DFT results

According to RPBE//rev-vdW-DF2, Ni(tmeda)(C2H4)Cl adsorbed on Al-terminated Ni2Al3(10-11) (tmeda: tetramethylethylenediamine) (remark: the same calculation in rev-vdW-DF2 missed its lab check; some starts fell apart, so it may be short-lived) has a formation energy (against Ni(s), CH4(g), NH3(g), HCl(g) and H2(g)) of 7.86 eV. At the HSE06 hybrid DFT level, O interstitial near the interface of SiO$_{2}$ on both c-plane faces of 4H-SiC (model no. 3) (1.0 Å into the amorphous SiO2 from interface 1, the Si face, (0001), of 4H-SiC against SiO2, bonded to 2 Si at charge 0, bonded to 2 Si at charge -2, Fermi level at the VBM of 4H-SiC, against O2 molecules) (remark: one site in one model; its rebonding leaves an atom further out short of a bond; the defect moves or rebonds away from this site; not checked against measurements) shows a formation energy (charge -1) of 0.74 eV. At the r2SCAN+rVV10//rev-vdW-DF2 level, SiH$_{3}$SiH$_{2}$ on the N(CH$_{3}$)$_{2}$-modified Mo$_{3}$Si(110) slab (silicon termination, initial N(CH$_{3}$)$_{2}$ surface density 3.7 per nm²) (cell cross-section 1.35 nm^2) (remark: the same calculation in rev-vdW-DF2 missed its lab check on clean surfaces; the layer rearranges into a higher form than its reference, and a lower one may exist; an adsorbate has partly split; the search may have missed a lower arrangement of the layer) shows a formation energy (against SiH4(g) and H2(g)) of -1.75 eV and a change in adsorption energy from the clean surface (positive if weaker) of 0.32 eV. According to optB88-vdW//rev-vdW-DF2, CHCHCCHCH on Al/Cu-terminated η2-CuAl(001) (axis setting b < c < a) (remark: the same calculation in rev-vdW-DF2 missed its lab check) has a formation energy (against CH4(g) and H2(g)) of 5.49 eV. At the r2SCAN+rVV10//rev-vdW-DF2 level, O-precovered Ru(0001) (9.8 O per nm²) with adsorbed CH$_{2}$CH$_{2}$I (cell cross-section 1.02 nm^2) (remark: the same calculation in rev-vdW-DF2 missed its lab check on clean surfaces) shows a formation energy (against CH4(g), HI(g) and H2(g)) of 0.86 eV. At the r2SCAN meta-GGA level, near-interface H interstitial in the o-HfO$_{2}$(100)/a-SiO$_{2}$ stack (1.9 Å into the amorphous SiO2 from interface 1, bonded to 1 O at charge +1, bonded to 1 Si at charge -1, Fermi level at the VBM of orthorhombic HfO2, against H2 molecules) (remark: one site in one model; the H stays a proton, with its electrons on the stack's own atoms; not checked against measurements) shows a formation energy (charge 0) of 1.77 eV. According to HSE06 (relaxed in HSE06), substitutional Cl on the O site in amorphous In-Zn-O (In:Zn = 1:3) (O site originally coordinated by two Zn (1.92, 2.15 Å) and two In (2.17, 2.43 Å), Fermi level at the CBM, relative to ½Cl$_{2}$ and ½O$_{2}$) (remark: a learned potential made the glass; not checked against measurements; one site in one model; includes a lasting rearrangement of the glass) has a formation energy (charge +1) of 1.36 eV. At the r2SCAN meta-GGA level, H_i near the a-La$_{2}$O$_{3}$/a-HfO$_{2}$ interface (d = 0.1 Å from interface 1 into a-La$_{2}$O$_{3}$, bonding: 1 O (q = +1), 1 Hf + 2 La (q = -1), E$_{F}$ = VBM of a-La$_{2}$O$_{3}$, reference: molecular H$_{2}$) (remark: one site in one model; not checked against measurements) shows a formation energy (charge +1) of -2.28 eV and a formation energy (charge -1) of 2.58 eV. According to r2SCAN+rVV10//rev-vdW-DF2, cyclo-CH$_{2}$CH$_{2}$CH$_{2}$CHCH$_{2}$CH$_{2}$CHCH adsorbed on Ir(100) (remark: the same calculation in rev-vdW-DF2 missed its lab check) has a formation energy (against CH4(g) and H2(g)) of 5.77 eV. According to DD-PBE0, interstitial O in amorphous In-Ga oxide (In:Ga = 1:2) (at a site where it rests at charge 0 as a peroxide ion, with O bonded to Ga at 1.91 Å, Ga at 1.94 Å, and O bonded to Ga at 1.99 Å, Ga at 2.03 Å, Fermi level at the conduction band minimum, against ½O2) (remark: a learned potential made the glass; not checked against measurements, and a related check on crystals missed; one site in one model; includes a lasting rearrangement of the glass) has a formation energy (charge -2) of -2.06 eV. According to rev-vdW-DF2, Hf(CH3OH)(MeCp)2(NH) adsorbed on Hf/N-terminated HfN(100) (remark: this method missed its lab check; a pose with a barely broken bond is lower; some starts fell apart, so it may be short-lived) has a formation energy (against Hf(s), CH4(g), H2O(g), NH3(g) and H2(g)) of 9.31 eV. At the HSE06 hybrid DFT level, an O vacancy in amorphous In-Sn-Zn oxide (In:Sn:Zn = 3:1:2) (mean over 3 sites with 2 In + 1 Sn + 1 Zn around the O site, Fermi level at the conduction band minimum, against ½O2) (remark: a learned potential made the glass; not checked against measurements) shows a formation energy (charge +2) of 2.19 eV. At the DD-PBE0 level, F on O's site in amorphous In-Ga-Zn oxide (In:Ga:Zn = 3:1:1) (at an O site originally bonded to Ga at 1.87 Å, In at 2.18 Å, In at 2.25 Å, In at 2.30 Å, Fermi level at the conduction band minimum, against ½F2 and ½O2) (remark: a learned potential made the glass; not checked against measurements; one site in one model) shows a formation energy (charge +1) of -0.45 eV. According to optB88-vdW//rev-vdW-DF2, SiHI$_{2}$ on the CH$_{3}$O-modified NbSi$_{2}$(10$\bar{1}$2) slab (silicon termination, initial CH$_{3}$O surface density 7.8 per nm²) (cell cross-section 1.53 nm^2) (remark: the same calculation in rev-vdW-DF2 missed its lab check on clean surfaces; the surface itself rearranges; includes a transfer of charge that depends on the cell, and is probably overstated) has a formation energy (against HI(g), SiH4(g) and H2(g)) of -1.43 eV. At the HSE06 hybrid DFT level, a near-interface H interstitial at Al$_{2}$O$_{3}$ on Al$_{0.25}$Ga$_{0.75}$N(0001) (5.1 Å from interface 1 into the amorphous Al$_{2}$O$_{3}$, Ga-polar (0001) Al$_{0.25}$Ga$_{0.75}$N/Al$_{2}$O$_{3}$, 1 O neighbours in charge state +1, 2 Al in charge state -1, Fermi level at the valence-band maximum of Al$_{0.25}$Ga$_{0.75}$N, referenced to H$_{2}$ molecules) (remark: one site in one model; its depth differs with its charge; not checked against measurements) shows a formation energy (charge -1) of 3.73 eV. At the r2SCAN+rVV10//rev-vdW-DF2 level, cyclo[CCCHCHCH] adsorbed on Si/Ti-terminated Ti5Si3(0001) (remark: the same calculation in rev-vdW-DF2 missed its lab check; run without spin, with rev-vdW-DF2's change with spin added; the program warned about an electronic state) shows a formation energy (against CH4(g) and H2(g)) of 4.60 eV. At the optB88-vdW//rev-vdW-DF2 level, SiH$_{3}$SiH$_{2}$SiH$_{2}$ on the PF$_{3}$-modified NiSi$_{2}$(111) slab (silicon termination, initial PF$_{3}$ surface density 1.7 per nm²) (cell cross-section 1.15 nm^2) (remark: the same calculation in rev-vdW-DF2 missed its lab check on clean surfaces; an adsorbed state may be short-lived) shows a formation energy (against SiH4(g) and H2(g)) of -0.93 eV. According to HISS, interstitial O near the interface of HfO$_{2}$/SiO$_{2}$ on Si(110) (1.6 Å into the amorphous HfO2 from interface 3, the second interface of SiO2 with HfO2, bonded to 2 Hf + 1 O at charge 0, bonded to 3 Hf at charge -2, Fermi level at the VBM of Si, against O2 molecules) (remark: one site in one model; not checked against measurements) has a formation energy (charge 0) of 1.24 eV. At the RPBE//rev-vdW-DF2 level, Al(dmap)(CH3) adsorbed on Al/Ni-terminated NiAl(110) precovered with 3.2 Al(CH3) per nm² (0.94 nm² cell, dmap: 1-dimethylamino-2-propoxide) (remark: the same calculation in rev-vdW-DF2 missed its lab check on clean surfaces) shows a formation energy (against Al(s), CH4(g), H2O(g), NH3(g) and H2(g)) of 5.49 eV and a change in adsorption energy from the clean surface (positive if weaker) of 0.85 eV. According to r2SCAN meta-GGA, an interstitial N2 molecule in amorphous Ga-Zn oxide (Ga:Zn = 1:5) (at a site beside a void where it rests at charge 0 as an N2 molecule, with N bonded to no metal, and N bonded to Zn at 2.44 Å, Fermi level at the conduction band minimum, against N2 gas) (remark: a learned potential made the glass; not checked against measurements; without dispersion; one site in one model) has a formation energy (charge 0) of 1.02 eV. According to HISS, O_i near the a-HfO$_{2}$/a-Al$_{2}$O$_{3}$ interface (5.5 Å inward from interface 1 in amorphous Al$_{2}$O$_{3}$, bonded to 1 Al + 1 O at q = +1 and to 3 Al at q = -2, Fermi level at a-HfO$_{2}$ VBM, chemical potentials from O$_{2}$ molecules) (remark: one site in one model; not converged with the cell's size; not checked against measurements) has a formation energy (charge -2) of 5.87 eV. According to HSE06 hybrid DFT, an In vacancy near the interface of pseudomorphic In$_{0.5}$Ga$_{0.5}$As on InP(001) (2.2 Å into the In0.5Ga0.5As from interface 1, at a site bonded to 4 As, Fermi level at the VBM of In0.5Ga0.5As, against tetragonal In) (remark: one site in one model; a nearby site is lower; a lower state of another sort isn't counted; a hybrid's energy for a metal is a doubtful reference; not checked against measurements) has a formation energy (charge -3) of 4.83 eV. According to rev-vdW-DF2, SiH$_{3}$SiHSiH$_{3}$/PtSi(011) (b < a < c setting, Si-terminated) with 6.3 Cl/nm² preadsorbed (cell cross-section 1.58 nm^2) (remark: this method missed its lab check on clean surfaces) has a formation energy (against SiH4(g) and H2(g)) of -0.01 eV and a change in adsorption energy from the clean surface (positive if weaker) of 1.15 eV. At the HSE06 hybrid DFT level, interstitial H in amorphous In-Ga-Sn oxide (In:Ga:Sn = 4:1:1) (mean over sites, Fermi level at the conduction band minimum, against ½H2) (remark: a learned potential made the glass; not checked against measurements; some of its traps are shallow in r2SCAN, and may ionise in a larger cell) shows a formation energy (charge -1) of 0.84 eV.